At the DFT (r2SCAN) level, the (310) surface plane of ScNi4Ge2 in P4_2/mnm (spin polarization neglected) shows a specific surface energy of 1.78 J/m². At the DFT (r2SCAN) level, Zn23Be2S24 in P1 shows a computed band gap of 2.45 eV. According to the study of doping limits (r2SCAN+rVV10, against HSE06's band edges), SrAl2Te4 in I422 has a p-type Fermi level limit above Ev of 0.31 eV and an n-type pinning energy below the CBM of 0.19 eV. At the r2SCAN+rVV10 level, Cs2Rb2CaIn2As4 in Pccm shows a mass per unit volume of 4.22 g/cm^3 and an energy of cohesion of 2.80 eV atom⁻¹. According to DFT (r2SCAN), the (-121) surface plane of La5NSe4 in P-1 has a WF of 2.20 eV. At the DFT (r2SCAN) level, Y3Pt5Se in I4/mmm shows a total magnetic moment per atom of 0.00 μ_B/atom. At the r2SCAN+rVV10 level, the (11-20) surface plane of MoAs2Te2 in P3m1 shows a specific surface energy of 1.04 J/m². At the r2SCAN+rVV10 level, Ca20PbHgSn6As6Se18 in P-31m shows a computed band gap of 1.08 eV. At the DFT (r2SCAN) level, HoNiGe3 in Cmmm shows a compression modulus of 109 GPa. At the r2SCAN+rVV10 level, HgTa2S4 in R32 shows a ΔEf of -1.02 eV atom⁻¹. At the DFT (r2SCAN) level, KC2As in Cmcm shows a modulus of elasticity in shear of 33 GPa and a modulus of elasticity in tension of 82 GPa. According to DFT (r2SCAN), the neutral N vacancy (V_N) in TaWN in P4/nmm has a total magnetic moment difference (cell with one vacancy minus perfect cell) of 0.00 μ_B. According to DFT (r2SCAN), SrTi3O7 in P21/m has a compression modulus of 143 GPa. According to DFT (r2SCAN), Sc3CoC4 in Immm has a modulus of elasticity in shear of 132 GPa and a modulus of elasticity in tension of 318 GPa. According to DFT (r2SCAN), the (011) surface plane of Sr2AlCrO5 in Ima2 (remark: may be polar) has a specific surface energy of 1.54 J/m². According to DFT (r2SCAN), Ba2Pd3Ag8Cd6 in R-3m has an average volume per atom of 21.2 Å³/atom. At the r2SCAN+rVV10 level, the (0001) surface plane of HoErOs4 in P6_3mc shows a specific surface energy of 2.70 J/m². At the r2SCAN+rVV10 level, PbSn3Nb4O12F4 in P1 shows a total magnetic moment per atom of 0.00 μ_B/atom. According to TDDFT on the F centre (PBE0, in an embedded cluster), rock-salt NaF in Fm-3m has a mean F-center absorption energy (TDDFT) of 4.37 eV, a position of the lowest-energy component of the F-center band from time-dependent DFT of 4.37 eV and a TD-DFT splitting of the F-centre absorption band of 0.00 eV. According to HSE06, as a correction to r2SCAN+rVV10, the (10-110) surface plane of CuIn2Al2F15 in R-3c has an IP_HSE06 of 12.07 eV and an EA (HSE06, most stable surface) of 7.98 eV. According to r2SCAN+rVV10, K12Hg2BiTe5 in R-3m has a ΔEf of -0.98 eV atom⁻¹. At the hybrid DFT (HSE06) level, K2CaSi4O10 in P-1 shows a computed smallest direct gap of 6.31 eV. At the DFT (r2SCAN) level, Hf5In2B8 in P-6m2 shows a degree of elongation of the equilibrium particle shape of 1, an area fraction of the dominant facet family in the Wulff shape of 79 % and an average surface energy γ_avg of the Wulff particle of 0.79 J/m². At the DFT (r2SCAN) level, the (100) surface plane of Ir2B in P2_1/m shows a WF of 5.35 eV.